Ba₈Pd₃Cu [R-3m], neutral missing Pd atom, 24-atom simulation cell, with respect to the elemental phases | r2SCAN meta-GGA | E_f 1.29 eV
W₂Mo₂STe₇ [P3m1], neutral missing Te atom (site 3 of 7), 36-atom simulation cell, with respect to the elemental phases | r2SCAN meta-GGA (remark: doubtful: it includes the strain energy of another functional's geometry) | E_f 2.48 eV